TM run on cesium rubidium lanthanum oxide (CsRbLa2O4) (space group P-6m2) finished: electron effective mass = 0.63 m_e